## Rb₃CeF₆ in #14
r2SCAN+U results
average QTAIM charge of Rb: 0.91 e
average QTAIM charge of Ce: 2.29 e
average QTAIM charge of F: -0.83 e

## Sc$_2$AlGe$_2$ in P4/mbm
DFT-r2SCAN results
average QTAIM charge of Sc: 1.46 e
average QTAIM charge of Al: 0.90 e
average QTAIM charge of Ge: -1.91 e

## Cu$_4$Au$_3$In in Pmma
DFT-r2SCAN results
average QTAIM charge of Cu: 0.22 e
average QTAIM charge of Au: -0.49 e
average QTAIM charge of In: 0.58 e

## Zr$_4$C$_2$O in C2/m
DFT-r2SCAN results
average QTAIM charge of Zr: 1.44 e
average QTAIM charge of C: -2.13 e
average QTAIM charge of O: -1.49 e

## SrSiO$_3$ in R-3c
DFT-r2SCAN results
average QTAIM charge of Sr: 1.67 e
average QTAIM charge of Si: 3.31 e
average QTAIM charge of O: -1.66 e

## Sc8CO3N3 in R-3m
DFT-r2SCAN results
average QTAIM charge of Sc: 1.67 e
average QTAIM charge of C: -2.17 e
average QTAIM charge of O: -1.54 e
average QTAIM charge of N: -1.98 e

## ordered Li$_3$Mg$_{1.5}$Zn$_{0.5}$ in P2$_1$/m
DFT-r2SCAN results
average QTAIM charge of Li: 0.83 e
average QTAIM charge of Mg: -0.95 e
average QTAIM charge of Zn: -2.15 e

## Mn$_2$TiO$_6$ in C2/m
r2SCAN+U+rVV10 results
average QTAIM charge of Mn: 1.99 e
average QTAIM charge of Ti: 2.37 e
average QTAIM charge of O: -1.06 e

## FeNi$_5$Cu$_2$ in I4/mmm
DFT-r2SCAN results
average QTAIM charge of Fe: 0.53 e
average QTAIM charge of Ni: -0.11 e
average QTAIM charge of Cu: 0.01 e

## Gd$_9$Bi$_5$O$_5$ in P4/n
DFT-r2SCAN results
average QTAIM charge of Gd: 1.75 e
average QTAIM charge of Bi: -1.72 e
average QTAIM charge of O: -1.42 e

## Ca$_3$Cu$_2$ in Cmc2$_1$
r2SCAN+rVV10 results
average QTAIM charge of Ca: 1.11 e
average QTAIM charge of Cu: -1.53 e

## Sr$_2$PbMnO$_6$ in P2$_1$/c
r2SCAN+U results
average QTAIM charge of Sr: 1.62 e
average QTAIM charge of Pb: 2.13 e
average QTAIM charge of Mn: 2.02 e
average QTAIM charge of O: -1.23 e

## Co5NiPt4 in Pmmm
DFT-r2SCAN results
average QTAIM charge of Co: 0.49 e
average QTAIM charge of Ni: 0.01 e
average QTAIM charge of Pt: -0.62 e

## C$_{12}$H$_{18}$Au$_2$CuN$_6$ in P2$_1$
r2SCAN+rVV10 results
average QTAIM charge of Cu: 1.15 e
average QTAIM charge of Au: 0.31 e
average QTAIM charge of C: 0.40 e
average QTAIM charge of N: -1.31 e
average QTAIM charge of H: 0.07 e

## LaPdAu$_{11}$ in C2/m
DFT-r2SCAN results
average QTAIM charge of La: 1.86 e
average QTAIM charge of Pd: -0.02 e
average QTAIM charge of Au: -0.17 e

## C27H33N3O5 in P1
r2SCAN+rVV10 results
average QTAIM charge of C: 0.27 e
average QTAIM charge of H: 0.08 e
average QTAIM charge of O: -1.22 e
average QTAIM charge of N: -1.31 e

## ordered Mg$_{0.5}$Zn$_{2.5}$Pd$_2$ in P4/mmm
DFT-r2SCAN results
average QTAIM charge of Mg: 1.54 e
average QTAIM charge of Pd: -0.53 e
average QTAIM charge of Zn: 0.12 e

## Lu15ZrO24 in C2
DFT-r2SCAN results
average QTAIM charge of Lu: 2.17 e
average QTAIM charge of Zr: 2.53 e
average QTAIM charge of O: -1.46 e

## Ca$_3$Pa$_2$MgP$_6$ in C2/m
DFT-r2SCAN results
average QTAIM charge of Ca: 1.45 e
average QTAIM charge of Pa: 2.03 e
average QTAIM charge of Mg: 1.67 e
average QTAIM charge of P: -1.68 e

## Pd$_2$RhO$_6$ in P4$_2$/mnm
DFT-r2SCAN results
average QTAIM charge of Pd: 1.57 e
average QTAIM charge of Rh: 1.77 e
average QTAIM charge of O: -0.82 e

## Sr$_3$PdGa$_{10}$O$_{20}$ in C2/m
DFT-r2SCAN results
average QTAIM charge of Sr: 1.68 e
average QTAIM charge of Pd: 1.51 e
average QTAIM charge of Ga: 1.95 e
average QTAIM charge of O: -1.30 e

## TiPd5Cu2 in I4/mmm
DFT-r2SCAN results
average QTAIM charge of Ti: 1.60 e
average QTAIM charge of Pd: -0.40 e
average QTAIM charge of Cu: 0.21 e

## Yb2AlSi2 in P4/mbm
DFT-r2SCAN results
average QTAIM charge of Yb: 1.30 e
average QTAIM charge of Al: 0.68 e
average QTAIM charge of Si: -1.64 e

## CaLa11 in P6/mmm
DFT-r2SCAN results
average QTAIM charge of Ca: 1.12 e
average QTAIM charge of La: -0.10 e

## Ca2Rh3IrP4 in P-4m2
DFT-r2SCAN results
average QTAIM charge of Ca: 1.40 e
average QTAIM charge of Rh: -0.38 e
average QTAIM charge of Ir: -0.49 e
average QTAIM charge of P: -0.29 e

## La2Ni4AuP3 in P-4m2
DFT-r2SCAN results
average QTAIM charge of La: 1.59 e
average QTAIM charge of Ni: -0.03 e
average QTAIM charge of Au: -0.60 e
average QTAIM charge of P: -0.81 e

## Ca2Fe3Al9 in C2/c
DFT-r2SCAN results
average QTAIM charge of Ca: 1.28 e
average QTAIM charge of Fe: -2.35 e
average QTAIM charge of Al: 0.50 e

## Rh$_3$IrPt$_4$ in I4/mmm
DFT-r2SCAN results
average QTAIM charge of Rh: 0.19 e
average QTAIM charge of Ir: 0.06 e
average QTAIM charge of Pt: -0.16 e

## NaVP₂S₆ in #43
DFT-r2SCAN results
average QTAIM charge of Na: 0.88 e
average QTAIM charge of V: 1.55 e
average QTAIM charge of P: 1.31 e
average QTAIM charge of S: -0.84 e

## Y6Si2AsTe3 in C2/m
r2SCAN+rVV10 results
average QTAIM charge of Y: 1.74 e
average QTAIM charge of Si: -2.14 e
average QTAIM charge of As: -1.92 e
average QTAIM charge of Te: -1.41 e

## La5AgTi2O7S5 in Pnma
DFT-r2SCAN results
average QTAIM charge of Ag: 0.33 e
average QTAIM charge of La: 2.06 e
average QTAIM charge of Ti: 2.23 e
average QTAIM charge of O: -1.29 e
average QTAIM charge of S: -1.21 e

## Zr5AlSb2 in I4/mcm
DFT-r2SCAN results
average QTAIM charge of Zr: 0.95 e
average QTAIM charge of Al: -1.30 e
average QTAIM charge of Sb: -1.72 e